Computed values

compound, space group, system, functional, result
NbReMo2Se8, Pmm2, "+3% biaxial strain in the (010) plane, other dimensions held", rVV10, "density of states within about 0.4 eV of the Fermi level 0.476 states/eV per atom; energy relative to the unstrained cell 20.34 meV/atom; mean in-plane stress, positive in tension 4.870 GPa"
TiSi (titanium monosilicide), "P21/m, monoclinic", -, AM05, density of states within about 0.4 eV of the Fermi level 0.473 states/eV per atom
Hf2TaWS4Se4, "C2/m, monoclinic", -, r2SCAN+rVV10, density of states within about 0.4 eV of the Fermi level 0.436 states/eV per atom
NaCl-type lanthanum monoselenide, -, -, PBEsol, density of states within about 0.4 eV of the Fermi level 0.537 states/eV per atom; shear modulus (Hill average) 35.39 GPa; Young's modulus (Hill average) 92.23 GPa; elastic constant C11 195.8 GPa; elastic constant C12 19.35 GPa; elastic constant C44 17.10 GPa
3R-niobium diselenide, -, -, HSE06+D3(BJ), density of states within about 0.4 eV of the Fermi level 0.604 states/eV per atom
Hf3Pd3Cu2AuIn3, "Imm2, orthorhombic", -, r2SCAN+SOC, density of states within about 0.4 eV of the Fermi level 0.386 states/eV per atom; energy of mixing from HfPdCuIn and HfPdAuIn in the F-43m structure 6.478 meV/atom
Ti3PtSe8, "P-3m1, trigonal", on the lattice of Hf3PtSe8, rVV10, density of states within about 0.4 eV of the Fermi level 0.528 states/eV per atom
Zr2SSeTe2, "P3m1, trigonal", -, HSE06+D3(BJ), density of states within about 0.4 eV of the Fermi level 0.189 states/eV per atom